formula  space group  functional  remark  result
Ca2RuO4 (dicalcium ruthenate)  P2_1/c  DFT (r2SCAN)  -  degree of elongation of the equilibrium particle shape 1.04; flatness of the Wulff construction 1.165; proportion of the equilibrium particle surface occupied by the dominant facet type 30 %; weighted surface energy of the Wulff shape 1.14 J/m2; energy of formation of a 5 nm nanocrystal -2.260 eV atom⁻¹; ECS sphericity 0.91
ordered MgTe0.5Se0.5  I-42d  r2SCAN+rVV10  -  degree of elongation of the equilibrium particle shape 1; flatness of the Wulff construction 1; proportion of the equilibrium particle surface occupied by the dominant facet type 64 %; weighted surface energy of the Wulff shape 0.542 J/m2; energy of formation of a 5 nm nanocrystal -1.098 eV atom⁻¹; ECS sphericity 0.91
ScNi4P2  P4_2/mnm  DFT (r2SCAN)  -  degree of elongation of the equilibrium particle shape 1; flatness of the Wulff construction 1.05; weighted surface energy of the Wulff shape 1.82 J/m2; energy of formation of a 5 nm nanocrystal -0.688 eV atom⁻¹; ECS sphericity 0.95; A({001})/A_total from the Wulff construction 3.7 %
CoCr2Se4  C2/m  r2SCAN+rVV10  -  degree of elongation of the equilibrium particle shape 1.12; flatness of the Wulff construction 1.23; proportion of the equilibrium particle surface occupied by the dominant facet type 38 %; weighted surface energy of the Wulff shape 0.76 J/m2; energy of formation of a 5 nm nanocrystal -0.561 eV atom⁻¹; ECS sphericity 0.876
Sc3IrCu2  P-3m1  DFT (r2SCAN)  -  degree of elongation of the equilibrium particle shape 1; flatness of the Wulff construction 1; weighted surface energy of the Wulff shape 1.53 J/m2; energy of formation of a 5 nm nanocrystal -0.386 eV atom⁻¹; ECS sphericity 0.94
Ti2GaC MAX phase  -  DFT (r2SCAN)  -  degree of elongation of the equilibrium particle shape 1.17; flatness of the Wulff construction 1; proportion of the equilibrium particle surface occupied by the dominant facet type 42 %; weighted surface energy of the Wulff shape 2.17 J/m2; energy of formation of a 5 nm nanocrystal -0.614 eV atom⁻¹; ECS sphericity 0.93
SnGe2O6  Ibam  DFT (r2SCAN)  with most of the surface rearranged  degree of elongation of the equilibrium particle shape 1.39; flatness of the Wulff construction 2.29; proportion of the equilibrium particle surface occupied by the dominant facet type 73 %; weighted surface energy of the Wulff shape 0.546 J/m2; energy of formation of a 5 nm nanocrystal -1.541 eV atom⁻¹; ECS sphericity 0.71
HT-clinoenstatite magnesium metasilicate  -  DFT (r2SCAN)  -  degree of elongation of the equilibrium particle shape 1.34; flatness of the Wulff construction 1.14; proportion of the equilibrium particle surface occupied by the dominant facet type 56 %; weighted surface energy of the Wulff shape 1.26 J/m2; energy of formation of a 5 nm nanocrystal -2.947 eV atom⁻¹; ECS sphericity 0.886
Y4CoGa3  Pmm2  DFT (r2SCAN)  -  degree of elongation of the equilibrium particle shape 1.06; flatness of the Wulff construction 1.26; proportion of the equilibrium particle surface occupied by the dominant facet type 41 %; weighted surface energy of the Wulff shape 1.08 J/m2; energy of formation of a 5 nm nanocrystal -0.336 eV atom⁻¹; ECS sphericity 0.90
Ga2SnTe  I-42d  DFT (r2SCAN)  -  degree of elongation of the equilibrium particle shape 1.04; flatness of the Wulff construction 1; proportion of the equilibrium particle surface occupied by the dominant facet type 38.2 %; weighted surface energy of the Wulff shape 0.52 J/m2; ECS sphericity 0.96
scheelite-type zirconium germanate  -  DFT (r2SCAN)  -  degree of elongation of the equilibrium particle shape 1; flatness of the Wulff construction 1.33; proportion of the equilibrium particle surface occupied by the dominant facet type 35 %; weighted surface energy of the Wulff shape 1.412 J/m2; energy of formation of a 5 nm nanocrystal -2.684 eV atom⁻¹; ECS sphericity 0.95
Ba2Hg5Sn3  Ibam  r2SCAN+rVV10  -  degree of elongation of the equilibrium particle shape 1.01; flatness of the Wulff construction 1.07; weighted surface energy of the Wulff shape 0.656 J/m2; energy of formation of a 5 nm nanocrystal -0.329 eV atom⁻¹; ECS sphericity 0.95
BiSnO2Br  I4mm  r2SCAN+rVV10  -  degree of elongation of the equilibrium particle shape 1; proportion of the equilibrium particle surface occupied by the dominant facet type 35 %
NiAs-type CuSn  -  r2SCAN+rVV10  with most of the surface rearranged  degree of elongation of the equilibrium particle shape 1.15; flatness of the Wulff construction 1; weighted surface energy of the Wulff shape 1.005 J/m2; energy of formation of a 5 nm nanocrystal 0.129 eV atom⁻¹; ECS sphericity 0.95
CuSn2Sb3  Cc  r2SCAN+rVV10  -  degree of elongation of the equilibrium particle shape 1.04; flatness of the Wulff construction 1.02; proportion of the equilibrium particle surface occupied by the dominant facet type 17 %; weighted surface energy of the Wulff shape 0.637 J/m2; energy of formation of a 5 nm nanocrystal 0.185 eV atom⁻¹; ECS sphericity 0.95
Pd2F5  P-1  DFT (r2SCAN)  -  degree of elongation of the equilibrium particle shape 1.319; flatness of the Wulff construction 1.02; proportion of the equilibrium particle surface occupied by the dominant facet type 24 %; weighted surface energy of the Wulff shape 0.39 J/m2; energy of formation of a 5 nm nanocrystal -1.368 eV atom⁻¹
Pt3Ge  I4/mcm  DFT (r2SCAN)  -  degree of elongation of the equilibrium particle shape 1.08; flatness of the Wulff construction 1; proportion of the equilibrium particle surface occupied by the dominant facet type 48.6 %; weighted surface energy of the Wulff shape 1.42 J/m2; energy of formation of a 5 nm nanocrystal -0.137 eV atom⁻¹; ECS sphericity 0.95
Dy3Se2  R-3m  r2SCAN+rVV10  -  degree of elongation of the equilibrium particle shape 1.2; flatness of the Wulff construction 1; proportion of the equilibrium particle surface occupied by the dominant facet type 97 %; weighted surface energy of the Wulff shape 0.82 J/m2; energy of formation of a 5 nm nanocrystal -1.448 eV atom⁻¹
Ti2GeN  P6_3/mmc  DFT (r2SCAN)  -  degree of elongation of the equilibrium particle shape 1.49; flatness of the Wulff construction 1; proportion of the equilibrium particle surface occupied by the dominant facet type 50 %; weighted surface energy of the Wulff shape 1.715 J/m2; energy of formation of a 5 nm nanocrystal -1.121 eV atom⁻¹; ECS sphericity 0.93
AcTiO3  Pm-3m  DFT (r2SCAN)  -  degree of elongation of the equilibrium particle shape 1; flatness of the Wulff construction 1; weighted surface energy of the Wulff shape 1.231 J/m2; energy of formation of a 5 nm nanocrystal -3.380 eV atom⁻¹
Zr3Te2  I4/mmm  r2SCAN+D4  -  degree of elongation of the equilibrium particle shape 1; flatness of the Wulff construction 5.97; proportion of the equilibrium particle surface occupied by the dominant facet type 74 %; weighted surface energy of the Wulff shape 0.38 J/m2; energy of formation of a 5 nm nanocrystal -0.722 eV atom⁻¹; ECS sphericity 0.58
GdNi3  R-3m  DFT (r2SCAN)  -  degree of elongation of the equilibrium particle shape 1; flatness of the Wulff construction 1.084; weighted surface energy of the Wulff shape 1.76 J/m2; energy of formation of a 5 nm nanocrystal -0.130 eV atom⁻¹; ECS sphericity 0.97
TaBO4 (tantalum borate)  I4_1/amd  DFT (r2SCAN)  -  degree of elongation of the equilibrium particle shape 1; flatness of the Wulff construction 1.58; weighted surface energy of the Wulff shape 1.051 J/m2; energy of formation of a 5 nm nanocrystal -2.848 eV atom⁻¹; ECS sphericity 0.84
TiW3  Immm  DFT (r2SCAN)  -  degree of elongation of the equilibrium particle shape 1.01; flatness of the Wulff construction 1.02; weighted surface energy of the Wulff shape 3.202 J/m2; energy of formation of a 5 nm nanocrystal 0.342 eV atom⁻¹; ECS sphericity 0.95